Simulation summary

A neutral missing Mo atom in MoRu4Al3 intermetallic (I4/mmm) (supercell of 32 atoms) was studied in DFT-r2SCAN, where its mean radial displacement of the defect's first coordination shell (positive outward) equals -0.041 Å and its displacement d_max of the most displaced host atom equals 0.089 Å. Within DFT-r2SCAN, a neutral Al-on-Zr antisite (site 5 of 5) in Zr12AgAl3 (P4/mmm) (32-atom cell) is found to have a mean radial displacement of the defect's first coordination shell (positive outward) of -0.022 Å and a displacement d_max of the most displaced host atom of 0.057 Å. Within DFT-r2SCAN, a neutral missing Nb atom in niobium nitride (Nb3N2) (R-3c) (supercell of 40 atoms) is found to have a mean radial displacement of the defect's first coordination shell (positive outward) of 0.027 Å and a displacement d_max of the most displaced host atom of 0.079 Å. Within r²SCAN+D3(BJ), a neutral missing S atom (site 2 of 6) in MoW3S6Te2 (P3m1) (supercell of 36 atoms) is found to have a mean radial displacement of the defect's first coordination shell (positive outward) of -0.015 Å and a displacement d_max of the most displaced host atom of 0.062 Å. Within DFT-r2SCAN, a neutral missing Ta atom (next to 3 Mo and 11 Ta) in Ta7Mo intermetallic (R-3m) (supercell of 32 atoms) (remark: doubtful: the result may have an error that comes from the set-up or the analysis) is found to have a mean radial displacement of the defect's first coordination shell (positive outward) of -0.032 Å. A neutral missing S atom (next to 3 Pb) in lead tin sulfide (PbSnS2) (P3m1) (supercell of 36 atoms) was studied in rVV10, where its mean radial displacement of the defect's first coordination shell (positive outward) equals -0.134 Å and its displacement d_max of the most displaced host atom equals 0.148 Å. A neutral vanadium-on-W antisite defect (site 1 of 2) in tungsten vanadium rhenium sulfide (W2VReS8) (Pmm2) (supercell of 24 atoms) was studied in r²SCAN+D3(BJ), where its mean radial displacement of the defect's first coordination shell (positive outward) equals -0.054 Å and its displacement d_max of the most displaced host atom equals 0.055 Å. A neutral missing Na atom (site 1 of 2) in sodium cadmium tin oxide (Na2CdSnO4) (P2/m) (supercell of 32 atoms) was studied in DFT-r2SCAN, where its mean radial displacement of the defect's first coordination shell (positive outward) equals 0.056 Å and its displacement d_max of the most displaced host atom equals 0.116 Å. A neutral Ni vacancy (next to 2 Fe, 8 Ni and 2 Zn) in FeNi6Zn (P4/mmm) (32-atom cell) was studied in DFT-PBEsol, where its mean radial displacement of the defect's first coordination shell (positive outward) equals -0.023 Å and its displacement d_max of the most displaced host atom equals 0.072 Å. A neutral Sc-on-Ni antisite defect in scandium nickel aluminum oxide (ScNiAlO4) (Imma) (supercell of 28 atoms) was studied in DFT-r2SCAN (remark: not the ground state), where its mean radial displacement of the defect's first coordination shell (positive outward) equals -0.005 Å and its displacement d_max of the most displaced host atom equals 0.131 Å. A neutral missing Sn atom in lithium tin arsenide (LiSnAs) (R-3m) (supercell of 24 atoms) was studied in DFT-r2SCAN, where its mean radial displacement of the defect's first coordination shell (positive outward) equals 0.042 Å and its displacement d_max of the most displaced host atom equals 0.207 Å. Within DFT-r2SCAN, a neutral Au-on-Pt antisite defect in CaPt4Au8 intermetallic (C2/m) (supercell of 26 atoms) is found to have a mean radial displacement of the defect's first coordination shell (positive outward) of 0.032 Å and a displacement d_max of the most displaced host atom of 0.084 Å. A neutral missing Si atom (site 2 of 9) in tungsten cobalt nickel silicide (WCo4NiSi9) (R3m) (supercell of 45 atoms) was studied in DFT-r2SCAN, where its mean radial displacement of the defect's first coordination shell (positive outward) equals -0.123 Å and its displacement d_max of the most displaced host atom equals 0.136 Å. Within DFT-PBEsol, a neutral In-on-Co antisite defect (9-fold site) in La3Co2In4 intermetallic (P3) (supercell of 27 atoms) is found to have a mean radial displacement of the defect's first coordination shell (positive outward) of 0.142 Å and a displacement d_max of the most displaced host atom of 0.235 Å. Within DFT-r2SCAN, a neutral Ti-on-Nb antisite defect (8-fold site) in Ti4Nb3Pd intermetallic (Pmmm) (supercell of 32 atoms) is found to have a mean radial displacement of the defect's first coordination shell (positive outward) of 0.065 Å and a displacement d_max of the most displaced host atom of 0.185 Å. Within DFT-r2SCAN, a neutral Mg vacancy in CaMgCu (P31m) (27-atom cell) is found to have a mean radial displacement of the defect's first coordination shell (positive outward) of 0.013 Å and a displacement d_max of the most displaced host atom of 0.301 Å.